Simulation summary

SnSi3O8 (P3m1) was studied in DFT (PBEsol), where its lowest ω_opt(Γ) (< 0 if imaginary) equals -194.1 cm^-1. SnGeBi4Se8 (C2/m) was studied in GFN1-xTB (tight binding), where its lowest ω_opt(Γ) (< 0 if imaginary) equals -183.2 cm^-1. Within PET-OMat-S (machine-learned potential), Ga2Al2N3P (Pm) is found to have a lowest ω_opt(Γ) (< 0 if imaginary) of 130.9 cm^-1. Within SevenNet-l3i5 (machine-learned potential), Sn2SiGe3 (P3m1) is found to have a lowest ω_opt(Γ) (< 0 if imaginary) of 23.17 cm^-1. Within GFN1-xTB (tight binding), 2H-WSe2 (biaxially strained by -1% in the (0001) plane) is found to have a lowest ω_opt(Γ) (< 0 if imaginary) of 24.03 cm^-1. Within PET-OMat-S (machine-learned potential), sodium bismuth oxide (Na3BiO4) (Cmmm) (biaxially strained by -1.6% in the (001) plane) is found to have a lowest ω_opt(Γ) (< 0 if imaginary) of 69.30 cm^-1. lithium thorium nitride (Li2ThN2) (P-3) (under 9 GPa pressure) was studied in DFT (PBEsol), where its lowest ω_opt(Γ) (< 0 if imaginary) equals 21.52 cm^-1, its orientationally averaged electronic relative permittivity εr,∞ equals 7.229, its long-wavelength refractive index n∞ averaged over polarisation directions equals 2.689 and its optical birefringence (extraordinary minus ordinary) equals -0.389. LiRuSc2 (Fm-3m) was studied in DFT (PBEsol), where its lowest ω_opt(Γ) (< 0 if imaginary) equals 160.1 cm^-1. SnGe (P63mc) (+1.2% biaxial strain in the (11-20) plane) was studied in PET-OMAD-S (machine-learned potential), where its lowest ω_opt(Γ) (< 0 if imaginary) equals 35.53 cm^-1. Within DFT (PBE), Ge2OF5 (C2/m) (remark: doubtful) is found to have a lowest ω_opt(Γ) (< 0 if imaginary) of 49.60 cm^-1. Within PET-OMAD-S (machine-learned potential), a 2D slab of gold indium telluride (AuInTe2) is found to have a lowest ω_opt(Γ) (< 0 if imaginary) of 18.04 cm^-1. Within DFT (PBE), Pb2SSe (R-3m) (+1.5% shear, axes [1-100] and [0001]) is found to have a lowest ω_opt(Γ) (< 0 if imaginary) of 24.34 cm^-1.